| crystal | case | theory | remark | result |
|---|---|---|---|---|
| amorphous Ga-Zn oxide (Ga:Zn = 1:1) | Zn atom (bonded to 4 O; 3.79 Å from the defect) at an O vacancy holding one H (charge +1; as H on metal; the missing O was bonded to 1 Ga and 3 Zn; nearest metals Zn at 1.7 Å, Zn at 2.0 Å, Ga at 2.1 Å, Zn at 2.9 Å and Ga at 3.4 Å) | r2SCAN | such values missed their lab check; a learned potential made the glass | ⁶⁷Zn C_Q -22.5 MHz; ηQ 0.84 |
| amorphous oxide with a metal composition of In:Ga:Zn = 2:1:3 | Zn atom (bonded to 4 O at 1.93 to 2.01 Å), pristine, quenched model 7 | r2SCAN with semicore states | such values missed their lab check; a learned potential made the glass | ⁶⁷Zn C_Q -17.8 MHz |
| non-crystalline In-Zn oxide of metal composition In:Zn = 5:1 | Zn atom (bonded to 4 O at 1.90 to 2.19 Å), pristine, quenched model 7 | r2SCAN with semicore states | such values missed their lab check; a learned potential made the glass | ⁶⁷Zn C_Q 29.6 MHz |
| amorphous oxide with a metal composition of In:Ga:Zn = 1:3:6 | Zn atom (bonded to 4 O; 2.13 Å from the defect) at an O vacancy (charge +2; the missing O was bonded to 1 Ga and 3 Zn; nearest metals Zn at 2.0 Å, Zn at 2.1 Å, Zn at 2.1 Å, Ga at 2.5 Å and Zn at 3.2 Å) | r2SCAN | such values missed their lab check; a learned potential made the glass | ⁶⁷Zn C_Q -12.7 MHz; ηQ 0.77 |
| non-crystalline In-Zn oxide of metal composition In:Zn = 1:5 | Zn atom (bonded to 4 O; 3.19 Å from the defect) at two interstitial H from a split H2 (charge 0; as one H on metal and a hydroxyl; the metals nearest to either H are Zn at 1.6 Å, Zn at 2.4 Å, Zn at 2.5 Å, In at 2.6 Å and In at 2.7 Å) | r2SCAN | such values missed their lab check; a learned potential made the glass; includes a lasting rearrangement of the glass | ⁶⁷Zn C_Q -26.9 MHz; ηQ 0.44 |
| amorphous In-Ga-Zn oxide (In:Ga:Zn = 5:1:6) | Zn atom (bonded to 5 O; 2.84 Å from the defect) at interstitial H (charge -1; as a hydroxyl; nearest metals Zn at 2.4 Å, Zn at 2.4 Å, Zn at 2.4 Å, Ga at 2.6 Å and In at 2.7 Å) | LAK on r2SCAN geometries | such values missed their lab check; a learned potential made the glass; it may ionize in a larger cell; metals trap two of the electrons, and in HSE06 such forms are almost never as stable as charge +1; includes a lasting rearrangement of the glass | ⁶⁷Zn C_Q 20.6 MHz |
| amorphous oxide with a metal composition of In:Ga:Zn = 1:1:2 | Zn atom (bonded to 4 O; 1.72 Å from the defect) at an O vacancy (charge +2; the missing O was bonded to 1 Ga and 3 Zn; nearest metals Zn at 1.7 Å, Zn at 2.4 Å, Ga at 2.4 Å, Zn at 3.0 Å and Ga at 3.3 Å) | HSE06 on r2SCAN geometries | such values missed their lab check; a learned potential made the glass; includes a lasting rearrangement of the glass | ⁶⁷Zn C_Q -19.7 MHz |
| amorphous Ga-Zn oxide (Ga:Zn = 1:5) | Zn atom (bonded to 4 O; 3.28 Å from the defect) at an O vacancy with one H 2.3 Å away (charge -1; as H on metal; the missing O was bonded to 2 Ga and 1 Zn; the metals nearest to the vacant site are Ga at 1.6 Å, Ga at 1.8 Å, Zn at 2.5 Å, Zn at 2.9 Å and Zn at 3.3 Å) | HSE06 on r2SCAN geometries | such values missed their lab check; a learned potential made the glass; metals trap two of the electrons, and in HSE06 such forms are almost never as stable as charge +1 | ⁶⁷Zn C_Q 23.9 MHz |
| amorphous phase of InGaZnO₄ (3 K/ps quench) | Zn atom (bonded to 4 O; 3.36 Å from the defect) at interstitial H (charge +1; as a hydroxyl; nearest metals Ga at 2.3 Å, Ga at 2.6 Å, In at 2.8 Å, Zn at 2.9 Å and In at 3.0 Å) | LAK on r2SCAN geometries | such values missed their lab check; a learned potential made the glass; includes a lasting rearrangement of the glass | ⁶⁷Zn C_Q 36.2 MHz |
| non-crystalline In-Zn oxide of metal composition In:Zn = 1:3 | Zn atom (bonded to 4 O; 2.25 Å from the defect) at an O vacancy (charge +2; the missing O was bonded to 4 Zn; nearest metals Zn at 2.2 Å, Zn at 2.4 Å, Zn at 2.5 Å, Zn at 2.8 Å and Zn at 3.5 Å) | LAK on r2SCAN geometries | such values missed their lab check; a learned potential made the glass | ⁶⁷Zn C_Q 25.9 MHz |
| non-crystalline Ga-Zn oxide of metal composition Ga:Zn = 2:1 | Zn atom (with a share of the trapped electrons; neighbours O at 1.99 and 2.04 Å; nearest metal Zn at 2.38 Å; 2.75 Å from the defect) at interstitial H (charge -1; as a hydroxyl; nearest metals Ga at 2.4 Å, Zn at 2.6 Å, Zn at 2.7 Å, Zn at 3.1 Å and Ga at 3.2 Å) | HSE06 on r2SCAN geometries | such values missed their lab check; a learned potential made the glass; metals trap two of the electrons | ⁶⁷Zn C_Q 38.2 MHz; ηQ 0.41 |
| non-crystalline In-Zn oxide of metal composition In:Zn = 2:1 | Zn atom (bonded to 4 O; 3.46 Å from the defect) at an O vacancy holding two H (charge 0; as two H on metals; the missing O was bonded to 4 In; nearest metals In at 2.1 Å, In at 2.3 Å, In at 2.4 Å, In at 2.8 Å and Zn at 3.7 Å) | LAK on r2SCAN geometries | such values missed their lab check; a learned potential made the glass | ⁶⁷Zn C_Q 19.7 MHz |